{"compound": "Si3Ge (P-4m2) with Sb on 2.08% of the Si sites (7.5×10²⁰ cm⁻³)", "system": "ordered alloy, periodic array of neutral dopants, site beside 2 Si and 2 Ge, at the undoped r2SCAN lattice, site symmetry mm2, no spin-orbit coupling", "method": "r2SCAN meta-GGA", "remark": "the same calculation in HSE06 missed its lab check; another form is close in energy, and other methods may prefer it; the sampled k-points may miss some valleys", "m*_opt (undoped host + jellium, same electron concentration) [m_e]": 0.444, "bare free-carrier plasmon energy of the impurity-free host with the same number of added electrons in jellium [eV]": 1.53}
{"compound": "2H-WSe2 (P63/mmc) containing 2.0×10²¹ cm⁻³ substitutional As_Se defects (6.25% of Se sites)", "system": "bulk layered structure, periodically repeated neutral impurities, r2SCAN+rVV10 lattice of the pure host, spin-orbit coupling not included", "method": "TASK on r2SCAN+rVV10 geometries", "remark": "the same calculation in HSE06 missed its lab check", "rigid-band optical mass of the undoped host at the same hole density [m_e]": 0.867, "unscreened plasma energy of the undoped host in the rigid-band approximation at the same hole concentration [eV]": 1.79}
{"compound": "B-substituted 3C-SiC (F-43m) at a doping level of 3.0×10²¹ atoms/cm³ (6.25% of C lattice positions)", "system": "periodic dopants in the neutral charge state, lattice vectors of the r2SCAN-relaxed undoped host, spin-orbit effects omitted", "method": "HSE06 on r2SCAN geometries", "remark": "this method missed its lab check", "rigid-band optical mass of the undoped host at the same hole density [m_e]": 0.707, "unscreened plasma energy of the undoped host in the rigid-band approximation at the same hole concentration [eV]": 2.43}
{"compound": "Si3Ge (space group P-4m2) in which Ga replaces 2.08% of the Si atoms (7.5×10²⁰ cm⁻³)", "system": "ordered alloy, periodic array of neutral dopants, site beside 2 Si and 2 Ge, at the undoped r2SCAN lattice, site symmetry mm2, no spin-orbit coupling", "method": "TASK on r2SCAN geometries", "remark": "the same calculation in HSE06 missed its lab check; another form is close in energy, and other methods may prefer it", "rigid-band optical mass of the undoped host at the same hole density [m_e]": 0.315, "unscreened plasma energy of the undoped host in the rigid-band approximation at the same hole concentration [eV]": 1.82}
{"compound": "2H-MoSe2 (space group P63/mmc) with P replacing 1.56% of the Se atoms (5.0×10²⁰ cm⁻³)", "system": "bulk layered structure, periodically repeated neutral impurities, r2SCAN+rVV10 lattice of the pure host, spin-orbit coupling not included", "method": "LAK on r2SCAN+rVV10 geometries", "remark": "the same calculation in HSE06 missed its lab check; the sampled k-points may miss some valleys", "optical effective mass of the undoped host with the same number of holes in a jellium background [m_e]": 0.988, "ħω_p (unscreened, undoped host with jellium background, equal hole density) [eV]": 0.839}
{"compound": "SiGe (F-43m) with Ga on 0.926% of the Si sites (2.2×10²⁰ cm⁻³)", "system": "ordered alloy, periodic array of neutral dopants, at the undoped r2SCAN lattice, no spin-orbit coupling", "method": "r2SCAN meta-GGA", "remark": "the same calculation in HSE06 missed its lab check", "rigid-band optical mass of the undoped host at the same hole density [m_e]": 0.288, "unscreened plasma energy of the undoped host in the rigid-band approximation at the same hole concentration [eV]": 1.02}
{"compound": "As-substituted 3C-SiC (F-43m) at a doping level of 1.5×10²¹ atoms/cm³ (3.12% of C lattice positions)", "system": "periodic dopants in the neutral charge state, lattice vectors of the r2SCAN-relaxed undoped host, spin-orbit effects omitted", "method": "HSE06 on r2SCAN geometries", "remark": "this method missed its lab check", "rigid-band conductivity effective mass of the pure host at the same free-electron density [m_e]": 0.362, "unscreened plasma energy of the undoped host in the rigid-band approximation at the same electron concentration [eV]": 2.40}
{"compound": "Si3Ge (space group P-4m2) in which Sb replaces 6.25% of the Ge atoms (7.5×10²⁰ cm⁻³)", "system": "ordered alloy, periodic dopants in charge state q = 0, undoped lattice parameters from r2SCAN, w/o SOC", "method": "r2SCAN meta-GGA", "remark": "the same calculation in HSE06 missed its lab check", "rigid-band conductivity effective mass of the pure host at the same free-electron density [m_e]": 0.444, "unscreened plasma energy of the undoped host in the rigid-band approximation at the same electron concentration [eV]": 1.53}
{"compound": "Si3Ge (P-4m2) at a substitutional As doping level of 1.5×10²¹/cm³ (4.17% of Si positions)", "system": "ordered alloy, periodic array of neutral dopants, site beside 2 Si and 2 Ge, at the undoped r2SCAN lattice, site symmetry mm2, no spin-orbit coupling", "method": "LAK on r2SCAN geometries", "remark": "the same calculation in HSE06 missed its lab check; another form is close in energy, and other methods may prefer it", "rigid-band conductivity effective mass of the pure host at the same free-electron density [m_e]": 0.473, "unscreened plasma energy of the undoped host in the rigid-band approximation at the same electron concentration [eV]": 2.10}
{"compound": "Si3Ge (space group P-4m2) in which Ga replaces 2.08% of the Ge atoms (2.5×10²⁰ cm⁻³)", "system": "ordered alloy, periodic dopants in charge state q = 0, undoped lattice parameters from r2SCAN, w/o SOC", "method": "TASK on r2SCAN geometries", "remark": "the same calculation in HSE06 missed its lab check", "rigid-band optical mass of the undoped host at the same hole density [m_e]": 0.286, "unscreened plasma energy of the undoped host in the rigid-band approximation at the same hole concentration [eV]": 1.10}
{"compound": "3C-SiC:As (F-43m, 1.56% of Si sites, [As] = 7.6×10²⁰ cm⁻³)", "system": "periodic dopants in the neutral charge state, lattice vectors of the r2SCAN-relaxed undoped host, spin-orbit effects omitted", "method": "LAK on r2SCAN geometries", "remark": "the same calculation in HSE06 missed its lab check", "rigid-band conductivity effective mass of the pure host at the same free-electron density [m_e]": 0.352, "unscreened plasma energy of the undoped host in the rigid-band approximation at the same electron concentration [eV]": 1.72}
{"compound": "Si3Ge (P-4m2) at a substitutional In doping level of 1.5×10²¹/cm³ (4.17% of Si positions)", "system": "ordered alloy, periodic array of neutral dopants, site beside 2 Si and 2 Ge, at the undoped r2SCAN lattice, site symmetry mm2, no spin-orbit coupling", "method": "TASK on r2SCAN geometries", "remark": "the same calculation in HSE06 missed its lab check; another form is close in energy, and other methods may prefer it", "rigid-band optical mass of the undoped host at the same hole density [m_e]": 0.344, "unscreened plasma energy of the undoped host in the rigid-band approximation at the same hole concentration [eV]": 2.46}